First-principles data

Formula  Symmetry  Case  Method  Remark  Result
amorphous mixed oxide of indium, gallium and zinc in the atomic proportions 1:3:2  -  Ga atom (bonded to 4 O at 1.81 to 1.88 Å) (the lower in coupling of 2 such), sample 7, generated by quenching, no defect introduced  LAK on r2SCAN geometries  such values missed their lab check; a learned potential made the glass  quadrupole coupling C_Q of ⁷¹Ga -12.4 MHz
aqueous-phase H2O2 oxidation of the Si-Si bond in Si(OH)2-Si on a silicon (100) surface modeled by an edge of a ten-atom silicon cage with H termination  -  explicit solvation by 3 extra waters, 1 molar etchant, oxidation in more than one elementary step  ωB97M-V/C-PCM//B3LYP-D4  this method missed its lab check; in ωB97M-V/SMD it lies below a neighboring minimum, so is no barrier from that side  Gibbs energy of the first transition state relative to the separated reactants (Si-O forms and H transfer, 25 °C) 72.5 kJ/mol
cubic gallium phosphide  -  P vacancy (VP), charge 0, spin 1/2, about Cs symmetry, nucleus: P with 4 Ga at 2.35 to 2.37 Å, 2.36 Å from the atom with the most spin, mean of 2 alike  r2SCAN on HSE06 geometries  this charge is never the stable one; the isotropic part lacks core polarization  isotropic ³¹P hyperfine coupling a 64.2 MHz; axial ³¹P hyperfine coupling b (A∥ = a + 2b) 11.8 MHz
bare Mo(110) slab  -  reaction SiH3(NiPr2) → SiH3* + NiPr2* (SiH3(NiPr2) = (diisopropylamino)silane) at a full inhibitor layer of aniline (bound by aniline → C6H6N* + ½ H2; 2.6 per nm²), surface cell area 1.54 nm², p = 10 Pa  transition-state theory on r2SCAN+rVV10  not checked against measurements; from a constrained structure, not a true saddle; the inhibitors move aside, over an unknown barrier; with estimated vibrations  log10 of the prefactor of the reaction from the adsorbed state in s⁻¹ (250 °C) 12.0; log10 of the rate constant of the reaction from the adsorbed state in s⁻¹ (250 °C) -32.5
NH3 adsorbed on Al-terminated θ-CuAl2(001)  -  -  optB88-vdW//rev-vdW-DF2  the same calculation in rev-vdW-DF2 missed its lab check on binding energies  harmonic free energy of adsorption at 10 Pa (200 °C) 0.23 eV; harmonic free energy of adsorption at 10 Pa (300 °C) 0.45 eV; harmonic free energy of adsorption at 10 Pa (400 °C) 0.66 eV
dissociative electron attachment to gas-phase SiFBrI yielding I⁻ and SiFBr  -  -  PBE0-D3(BJ)//ωB97X-D3(BJ)  not checked against measurements  thermochemical threshold energy at 0 K -1.42 eV
a-Al2O3 (7.2 OH/nm²)  -  inhibitor layer of butyltrihydroxysilane (bound by Si(nBu)(OH)3 + OH* → SiC4H11O3* + H2O), lateral cell area: 1.11 nm²  optB88-vdW//r2SCAN+rVV10  r2SCAN+rVV10 missed its lab check on layers' densities and losses; one patch of a glass that a learned potential made; sensitive to the site; the slab has a lower form  saturation coverage (until sites run out or further molecules gain over 1.2 eV less than the first) 3.6 molecules per nm²
a-HfO2 (6.7 OH/nm²)  -  surface O atom (bonded to H and Hf, and to Mo of the adsorbate; 1.9 Å below the adsorbate-free surface's top heavy atom) beside intact adsorbed MoO2Cl2, adsorption density 0.84 nm⁻²  r2SCAN+rVV10  one small patch, and a learned potential made the glass  bond length O-H 0.96 Å; bond length O-Hf 2.22 Å; bond length O-Mo (to the adsorbate) 2.07 Å
zinc blende Al0.67Sc0.33N doped with 8.33% La on the cation sites  -  zero stress, one Al28Sc16La4N48 special quasirandom structure (SQS)  HSE06 on r2SCAN+rVV10 geometries  not checked against measurements  highest filled level relative to the wurtzite phase's (aligned at the anions) -0.01 eV; lowest empty level relative to the wurtzite phase's (aligned at the anions) -0.37 eV
reduced-density amorphous InGaZnO4 (ρ = 4.75 g cm⁻³)  -  O atom (bonded to 3 Ga at 1.83 to 1.93 Å), sample 3, generated by quenching, no defect introduced  HSE06 on r2SCAN geometries  such values missed their lab check; a learned potential made the glass  quadrupole coupling C_Q of ¹⁷O 5.07 MHz
the reaction Ru(Me-amd)2* + O* → Ru(Me-amd)* + CH3NC(CH3)(O)NCH3* on Ru(10-15)  -  Me-amd: N,N'-dimethylacetamidinate  RPBE//rev-vdW-DF2  the saddle is only one stage's, and another may be higher; the barrier may be too low, as DFT didn't follow the whole path; the barrier may be far too high, as the path may not begin at the reactant's lowest pose; DFT didn't follow the whole path  activation barrier from the separately adsorbed reactants 2.20 eV
reaction Al(N(CH3)2)2(CH3)* → Al(N(CH3)2)2* + CH3* on Al-terminated Al3Ta(110)  -  -  rev-vdW-DF2  this method missed its lab check  activation barrier from the adsorbed reactant 1.11 eV; energy of the transition state relative to the gas-phase reactant -1.76 eV
amorphous In2O3  -  O atom (neighbours In at 2.06 Å (which has 6 O), In at 2.11 Å (6 O), In at 2.17 Å (5 O)), defect-free, quenched sample 3, 1 eV broadening, energy scale calibrated to ZnO's measured peak  LAK with a full core hole on r2SCAN geometries  not checked against measurements; a learned potential made the glass  peak cross-section of the O K-edge absorption (1st of 3 peaks) 1.01 Mb; peak cross-section of the O K-edge absorption (2nd of 3 peaks) 0.60 Mb; peak cross-section of the O K-edge absorption (3rd of 3 peaks) 0.64 Mb
ZnO  P63mc  slip by 1/3[1-100] on (0001), in the glide set, with 2×10²⁰ free electrons per cm³  LDA on r2SCAN geometries  not checked against measurements  unstable stacking fault energy (relaxed only along the normal) 1060 mJ/m²; fault energy after the whole slip (relaxed only along the normal) 50.3 mJ/m²
Cl adatom on Pt(111)  -  -  transition-state theory on PBEsol with r2SCAN+rVV10's prefactor  the same calculation in r2SCAN+rVV10 missed its lab check on barriers  rate per path of hopping in the easiest direction (25 °C) 5.7e+06 s⁻¹; rate per path of hopping in the easiest direction (100 °C) 1e+08 s⁻¹; rate per path of hopping in the easiest direction (250 °C) 2.8e+09 s⁻¹; rate per path of hopping in the easiest direction (400 °C) 1.7e+10 s⁻¹
aqueous equilibrium [In(SO4)(H2O)5]⁺ + SO4²⁻ ⇌ [In(SO4)2(H2O)4]⁻ + H2O  -  ligand, in any protonation state: sulfate  ωB97M-V/SMD//B3LYP-D4 with no outer waters  this method missed its lab check; the method's mean absolute error on like measurements is 8.1 log units  log10 of the binding constant at 25 °C 12.7; standard Gibbs energy of reaction at 25 °C -72.6 kJ/mol